Simulation summary

With DFT (r2SCAN), we obtain for N diffusion along the coincidence interface of Cu(111) with N-terminated TiN(111) (matched at 4:3 surface cells, rotated by 30°, TiN strained by -2.4% and -2.4%) (remark: this method missed its lab check; an idealized interface) an energy of substitutional N above the most favourable N configuration there of 0.16 eV and a relative energy of interstitial N, referenced to the most stable N state there of 0.00 eV.